Relaxed structures from a DFT study of Al(N(CH3)2)F2 adsorbed on Al-terminated Ni2Al3(10-11)

They can include metastable forms and reference structures, such as a clean host or a free molecule. Learned potentials proposed many of the starting structures, and made any amorphous part.

A slab (Al61C2F2H6NNi30), relaxed in rev-vdW-DF2 with the first 50 atoms held:
102
Lattice="11.7163 0 0 -5.5533 10.3166 0 0 0 25" pbc="T T F"
Al 5.361 1.13 6
Al 1.908 3.193 6
Al -1.546 5.256 6
Al 6.716 7.32 6
Al 3.262 9.383 6
Al 2.685 0.572 6.107
Al 8.154 1.882 6.054
Al -0.769 2.635 6.107
Al 4.7 3.946 6.054
Al 7.493 4.698 6.107
Al 1.246 6.009 6.054
Al 4.039 6.762 6.107
Al -2.208 8.072 6.054
Al 0.585 8.825 6.107
Al 6.055 10.136 6.054
Ni 9.837 0.777 7.418
Ni 6.383 2.841 7.418
Ni 2.929 4.904 7.418
Ni -0.524 6.967 7.418
Ni -3.978 9.031 7.418
Ni 7.162 0.221 7.528
Ni 3.708 2.284 7.528
Ni 0.254 4.348 7.528
Ni -3.2 6.411 7.528
Ni 5.063 8.474 7.528
Al 2.598 0.427 8.839
Al -0.856 2.49 8.839
Al 7.407 4.553 8.839
Al 3.953 6.617 8.839
Al 0.499 8.68 8.839
Al 5.391 1.179 8.892
Al 8.184 1.932 8.946
Al 1.937 3.243 8.892
Al 4.73 3.995 8.946
Al -1.517 5.306 8.892
Al 1.276 6.059 8.946
Al 6.746 7.369 8.892
Al -2.178 8.122 8.946
Al 3.292 9.433 8.892
Al 6.085 10.185 8.946
Ni 7.074 0.074 10.257
Ni 3.62 2.138 10.257
Ni 0.166 4.201 10.257
Ni -3.287 6.264 10.257
Ni 4.975 8.328 10.257
Ni 0.945 1.582 10.366
Ni 9.207 3.645 10.366
Ni 5.753 5.708 10.366
Ni 2.299 7.771 10.366
Ni -1.155 9.835 10.366
Al 8.113 1.799 11.646
Al 4.65 3.861 11.632
Al -2.253 7.985 11.647
Al 5.996 10.051 11.628
Al 2.611 0.454 11.701
Al 1.978 3.291 11.738
Al 7.424 4.573 11.71
Al 1.184 5.913 11.695
Al 3.953 6.625 11.692
Al 0.497 8.678 11.704
Al 5.42 1.216 11.765
Al -0.827 2.545 11.753
Al -1.492 5.359 11.772
Al 6.768 7.411 11.769
Al 3.308 9.465 11.772
Ni 0.823 1.391 13.152
Ni 9.113 3.472 13.237
Ni 5.645 5.525 13.169
Ni 2.201 7.607 13.199
Ni -1.271 9.685 13.172
Ni 9.879 0.84 13.251
Ni 6.422 2.916 13.254
Ni 2.957 5.011 13.272
Ni -0.445 7.015 13.337
Ni -3.921 9.116 13.25
Al 7.985 1.615 14.424
Al 1.824 3.204 14.405
Al 4.505 3.674 14.382
Al 4.132 6.867 14.419
Al -2.329 7.861 14.413
Al 0.616 8.929 14.431
Al 5.896 9.835 14.403
Al 2.695 0.67 14.455
Al 5.321 1.131 14.472
Al 7.487 4.727 14.457
Al -1.598 5.264 14.517
Al 6.775 7.268 14.473
Al 3.246 9.374 14.48
Al -0.768 2.557 14.568
Al 1.234 5.927 14.667
F -1.477 5.074 16.433
Al 0.046 4.108 16.644
N 1.197 5.72 16.66
H 2.953 4.52 16.851
H -0.352 7.164 16.938
H 3.198 6.259 17.199
C 2.495 5.41 17.307
C 0.598 6.863 17.396
H 1.289 7.726 17.378
F 0.115 3.48 18.196
H 2.347 5.21 18.381
H 0.409 6.592 18.449

A slab (Al61C2F2H6NNi30), relaxed in rev-vdW-DF2 with the first 50 atoms held:
102
Lattice="11.7163 0 0 -5.5533 10.3166 0 0 0 25" pbc="T T F"
Al 5.361 1.13 6
Al 1.908 3.193 6
Al -1.546 5.256 6
Al 6.716 7.32 6
Al 3.262 9.383 6
Al 2.685 0.572 6.107
Al 8.154 1.882 6.054
Al -0.769 2.635 6.107
Al 4.7 3.946 6.054
Al 7.493 4.698 6.107
Al 1.246 6.009 6.054
Al 4.039 6.762 6.107
Al -2.208 8.072 6.054
Al 0.585 8.825 6.107
Al 6.055 10.136 6.054
Ni 9.837 0.777 7.418
Ni 6.383 2.841 7.418
Ni 2.929 4.904 7.418
Ni -0.524 6.967 7.418
Ni -3.978 9.031 7.418
Ni 7.162 0.221 7.528
Ni 3.708 2.284 7.528
Ni 0.254 4.348 7.528
Ni -3.2 6.411 7.528
Ni 5.063 8.474 7.528
Al 2.598 0.427 8.839
Al -0.856 2.49 8.839
Al 7.407 4.553 8.839
Al 3.953 6.617 8.839
Al 0.499 8.68 8.839
Al 5.391 1.179 8.892
Al 8.184 1.932 8.946
Al 1.937 3.243 8.892
Al 4.73 3.995 8.946
Al -1.517 5.306 8.892
Al 1.276 6.059 8.946
Al 6.746 7.369 8.892
Al -2.178 8.122 8.946
Al 3.292 9.433 8.892
Al 6.085 10.185 8.946
Ni 7.074 0.074 10.257
Ni 3.62 2.138 10.257
Ni 0.166 4.201 10.257
Ni -3.287 6.264 10.257
Ni 4.975 8.328 10.257
Ni 0.945 1.582 10.366
Ni 9.207 3.645 10.366
Ni 5.753 5.708 10.366
Ni 2.299 7.771 10.366
Ni -1.155 9.835 10.366
Al 8.094 1.814 11.644
Al -2.24 7.986 11.641
Al 6.004 10.051 11.63
Al 2.619 0.46 11.712
Al -0.836 2.523 11.714
Al 1.974 3.307 11.7
Al 4.635 3.854 11.706
Al 7.408 4.569 11.711
Al 1.202 5.913 11.69
Al 0.515 8.698 11.718
Al 5.423 1.224 11.772
Al -1.492 5.353 11.773
Al 3.975 6.65 11.752
Al 6.786 7.406 11.751
Al 3.308 9.487 11.752
Ni 0.819 1.367 13.179
Ni 9.113 3.463 13.188
Ni 5.652 5.529 13.21
Ni 2.193 7.609 13.188
Ni -3.904 9.11 13.245
Ni -1.267 9.656 13.185
Ni 9.871 0.887 13.252
Ni 6.373 2.97 13.336
Ni 2.989 4.988 13.257
Ni -0.416 7.024 13.327
Al 1.914 3.166 14.316
Al 7.952 1.632 14.405
Al 7.59 4.793 14.432
Al 6.75 7.302 14.433
Al -2.343 7.774 14.404
Al 3.217 9.411 14.439
Al 5.852 9.803 14.375
Al 2.689 0.612 14.474
Al 5.255 1.184 14.458
Al -0.715 2.667 14.48
Al -1.453 5.194 14.467
Al 0.617 8.938 14.461
Al 1.231 5.835 14.644
Al 4.117 6.899 14.55
Al 4.557 3.877 14.75
F 1.68 5.792 16.466
N 4.36 4.188 16.74
Al 3.498 5.974 16.81
H 6.261 5.14 16.953
H 2.567 3.073 17.054
H 6.259 3.388 17.33
C 5.68 4.325 17.416
H 4.058 2.19 17.464
C 3.571 3.18 17.492
F 3.523 6.394 18.436
H 3.462 3.496 18.544
H 5.547 4.564 18.483

A slab (Al61C2F2H6NNi30), relaxed in rev-vdW-DF2 with the first 50 atoms held:
102
Lattice="11.7163 0 0 -5.5533 10.3166 0 0 0 25" pbc="T T F"
Al 5.361 1.13 6
Al 1.908 3.193 6
Al -1.546 5.256 6
Al 6.716 7.32 6
Al 3.262 9.383 6
Al 2.685 0.572 6.107
Al 8.154 1.882 6.054
Al -0.769 2.635 6.107
Al 4.7 3.946 6.054
Al 7.493 4.698 6.107
Al 1.246 6.009 6.054
Al 4.039 6.762 6.107
Al -2.208 8.072 6.054
Al 0.585 8.825 6.107
Al 6.055 10.136 6.054
Ni 9.837 0.777 7.418
Ni 6.383 2.841 7.418
Ni 2.929 4.904 7.418
Ni -0.524 6.967 7.418
Ni -3.978 9.031 7.418
Ni 7.162 0.221 7.528
Ni 3.708 2.284 7.528
Ni 0.254 4.348 7.528
Ni -3.2 6.411 7.528
Ni 5.063 8.474 7.528
Al 2.598 0.427 8.839
Al -0.856 2.49 8.839
Al 7.407 4.553 8.839
Al 3.953 6.617 8.839
Al 0.499 8.68 8.839
Al 5.391 1.179 8.892
Al 8.184 1.932 8.946
Al 1.937 3.243 8.892
Al 4.73 3.995 8.946
Al -1.517 5.306 8.892
Al 1.276 6.059 8.946
Al 6.746 7.369 8.892
Al -2.178 8.122 8.946
Al 3.292 9.433 8.892
Al 6.085 10.185 8.946
Ni 7.074 0.074 10.257
Ni 3.62 2.138 10.257
Ni 0.166 4.201 10.257
Ni -3.287 6.264 10.257
Ni 4.975 8.328 10.257
Ni 0.945 1.582 10.366
Ni 9.207 3.645 10.366
Ni 5.753 5.708 10.366
Ni 2.299 7.771 10.366
Ni -1.155 9.835 10.366
Al 1.199 5.932 11.625
Al -2.269 7.984 11.647
Al 2.608 0.486 11.74
Al 5.421 1.224 11.746
Al 8.108 1.793 11.714
Al -0.872 2.47 11.729
Al 1.958 3.298 11.746
Al 4.652 3.849 11.655
Al 7.446 4.571 11.726
Al 3.959 6.643 11.696
Al 6.772 7.412 11.745
Al 0.514 8.695 11.69
Al 3.334 9.497 11.738
Al 6.009 10.057 11.679
Al -1.484 5.348 11.752
Ni 5.669 5.551 13.117
Ni -1.269 9.682 13.119
Ni 2.156 7.538 13.211
Ni -3.934 9.095 13.242
Ni 0.822 1.394 13.254
Ni 6.426 2.907 13.264
Ni 9.101 3.437 13.29
Ni 3.014 5.008 13.253
Ni -0.471 7.085 13.251
Ni 9.904 0.911 13.531
Al 0.981 5.55 14.334
Al 5.177 1.19 14.423
Al -0.493 3.066 14.391
Al 2.15 3.079 14.405
Al -1.721 5.398 14.418
Al 4.154 6.879 14.429
Al 6.826 7.214 14.432
Al 0.616 8.994 14.406
Al 3.207 9.316 14.363
Al 2.655 0.505 14.547
Al 4.653 3.841 14.479
Al 7.462 4.69 14.495
Al -2.292 7.953 14.466
Al 5.932 9.701 14.511
Al 7.811 1.589 14.637
Al 10.07 1.148 15.92
F -0.713 2.611 16.279
F 5.671 10.24 16.47
N 8.381 1.56 16.688
H 8.734 3.656 16.87
H 2.323 9.83 17.032
C 8.226 2.844 17.407
C 7.725 0.502 17.49
H 6.636 0.679 17.548
H 7.154 3.099 17.497
H 8.651 2.78 18.423
H 8.138 0.487 18.513

A slab (Al61C2F2H6NNi30), relaxed in rev-vdW-DF2 with the first 50 atoms held:
102
Lattice="11.7163 0 0 -5.5533 10.3166 0 0 0 25" pbc="T T F"
Al 5.361 1.13 6
Al 1.908 3.193 6
Al -1.546 5.256 6
Al 6.716 7.32 6
Al 3.262 9.383 6
Al 2.685 0.572 6.107
Al 8.154 1.882 6.054
Al -0.769 2.635 6.107
Al 4.7 3.946 6.054
Al 7.493 4.698 6.107
Al 1.246 6.009 6.054
Al 4.039 6.762 6.107
Al -2.208 8.072 6.054
Al 0.585 8.825 6.107
Al 6.055 10.136 6.054
Ni 9.837 0.777 7.418
Ni 6.383 2.841 7.418
Ni 2.929 4.904 7.418
Ni -0.524 6.967 7.418
Ni -3.978 9.031 7.418
Ni 7.162 0.221 7.528
Ni 3.708 2.284 7.528
Ni 0.254 4.348 7.528
Ni -3.2 6.411 7.528
Ni 5.063 8.474 7.528
Al 2.598 0.427 8.839
Al -0.856 2.49 8.839
Al 7.407 4.553 8.839
Al 3.953 6.617 8.839
Al 0.499 8.68 8.839
Al 5.391 1.179 8.892
Al 8.184 1.932 8.946
Al 1.937 3.243 8.892
Al 4.73 3.995 8.946
Al -1.517 5.306 8.892
Al 1.276 6.059 8.946
Al 6.746 7.369 8.892
Al -2.178 8.122 8.946
Al 3.292 9.433 8.892
Al 6.085 10.185 8.946
Ni 7.074 0.074 10.257
Ni 3.62 2.138 10.257
Ni 0.166 4.201 10.257
Ni -3.287 6.264 10.257
Ni 4.975 8.328 10.257
Ni 0.945 1.582 10.366
Ni 9.207 3.645 10.366
Ni 5.753 5.708 10.366
Ni 2.299 7.771 10.366
Ni -1.155 9.835 10.366
Al 8.09 1.829 11.644
Al 1.223 5.924 11.648
Al -2.234 7.987 11.634
Al 5.985 10.064 11.645
Al 2.618 0.457 11.7
Al -0.858 2.532 11.723
Al 1.96 3.29 11.74
Al 4.649 3.857 11.656
Al 6.795 7.442 11.683
Al 0.526 8.697 11.716
Al 5.42 1.221 11.763
Al 7.433 4.597 11.767
Al -1.47 5.344 11.757
Al 4.002 6.679 11.796
Al 3.296 9.497 11.755
Ni 9.879 0.867 13.248
Ni 0.819 1.404 13.176
Ni 2.981 4.961 13.244
Ni 5.636 5.491 13.191
Ni -3.919 9.147 13.223
Ni -1.267 9.629 13.198
Ni 6.409 2.934 13.302
Ni 9.047 3.467 13.289
Ni -0.462 7.052 13.26
Ni 2.22 7.568 13.254
Al 6.629 7.362 14.304
Al 2.734 0.676 14.441
Al 5.336 1.089 14.442
Al 7.953 1.532 14.386
Al 1.844 3.184 14.41
Al -1.571 5.25 14.437
Al 1.091 5.736 14.428
Al -2.42 7.761 14.38
Al 3.351 9.304 14.442
Al 5.925 9.914 14.438
Al -0.759 2.691 14.477
Al 4.489 3.636 14.52
Al 0.661 8.906 14.453
Al 7.441 4.756 14.677
Al 4.033 6.671 14.725
F 4.53 3.872 16.372
N 7.054 4.915 16.659
Al 5.154 5.536 16.8
H 6.667 2.821 16.876
H 7.732 6.922 16.969
H -2.763 5.673 17.314
H 8.314 3.338 17.358
C 7.244 3.617 17.364
C 7.878 5.915 17.39
H 6.914 3.695 18.414
F 4.94 5.743 18.454
H 7.588 5.932 18.453

A slab (Al61C2F2H6NNi30), relaxed in rev-vdW-DF2 with the first 50 atoms held:
102
Lattice="11.7163 0 0 -5.5533 10.3166 0 0 0 25" pbc="T T F"
Al 5.361 1.13 6
Al 1.908 3.193 6
Al -1.546 5.256 6
Al 6.716 7.32 6
Al 3.262 9.383 6
Al 2.685 0.572 6.107
Al 8.154 1.882 6.054
Al -0.769 2.635 6.107
Al 4.7 3.946 6.054
Al 7.493 4.698 6.107
Al 1.246 6.009 6.054
Al 4.039 6.762 6.107
Al -2.208 8.072 6.054
Al 0.585 8.825 6.107
Al 6.055 10.136 6.054
Ni 9.837 0.777 7.418
Ni 6.383 2.841 7.418
Ni 2.929 4.904 7.418
Ni -0.524 6.967 7.418
Ni -3.978 9.031 7.418
Ni 7.162 0.221 7.528
Ni 3.708 2.284 7.528
Ni 0.254 4.348 7.528
Ni -3.2 6.411 7.528
Ni 5.063 8.474 7.528
Al 2.598 0.427 8.839
Al -0.856 2.49 8.839
Al 7.407 4.553 8.839
Al 3.953 6.617 8.839
Al 0.499 8.68 8.839
Al 5.391 1.179 8.892
Al 8.184 1.932 8.946
Al 1.937 3.243 8.892
Al 4.73 3.995 8.946
Al -1.517 5.306 8.892
Al 1.276 6.059 8.946
Al 6.746 7.369 8.892
Al -2.178 8.122 8.946
Al 3.292 9.433 8.892
Al 6.085 10.185 8.946
Ni 7.074 0.074 10.257
Ni 3.62 2.138 10.257
Ni 0.166 4.201 10.257
Ni -3.287 6.264 10.257
Ni 4.975 8.328 10.257
Ni 0.945 1.582 10.366
Ni 9.207 3.645 10.366
Ni 5.753 5.708 10.366
Ni 2.299 7.771 10.366
Ni -1.155 9.835 10.366
Al 4.647 3.89 11.626
Al 1.195 5.914 11.639
Al -2.248 7.99 11.627
Al 2.612 0.432 11.689
Al 8.091 1.795 11.723
Al -0.858 2.522 11.716
Al 7.405 4.54 11.748
Al 4.002 6.66 11.736
Al 6.786 7.416 11.745
Al 0.511 8.71 11.706
Al 3.32 9.48 11.74
Al 5.997 10.046 11.651
Al 5.41 1.249 11.767
Al 1.957 3.277 11.757
Al -1.492 5.347 11.75
Ni 0.851 1.421 13.134
Ni 2.217 7.586 13.124
Ni 2.955 4.98 13.218
Ni 5.645 5.502 13.239
Ni -0.459 7.056 13.245
Ni -1.286 9.59 13.224
Ni 9.88 0.841 13.257
Ni 9.08 3.453 13.277
Ni -3.922 9.147 13.26
Ni 6.493 2.942 13.594
Al 4.36 3.516 14.317
Al -2.491 7.612 14.342
Al 2.768 0.748 14.408
Al 5.403 0.988 14.409
Al -1.375 5.174 14.417
Al 6.522 7.448 14.408
Al 0.693 8.854 14.447
Al 3.359 9.265 14.411
Al -0.751 2.614 14.469
Al 1.765 3.243 14.457
Al 7.692 5.061 14.455
Al 1.163 5.853 14.454
Al 4.004 6.703 14.536
Al 5.965 10.008 14.462
Al 8.139 1.518 14.678
Al 6.52 3.125 16.119
F 7.382 4.689 16.293
N 7.916 1.914 16.672
H 9.472 3.367 16.821
H 6.502 0.364 17.066
F 5.235 3.225 17.204
H 9.899 1.741 17.432
C 9.091 2.492 17.362
C 7.421 0.785 17.496
H 2.621 10.294 17.54
H 8.825 2.808 18.386
H 7.205 1.13 18.521
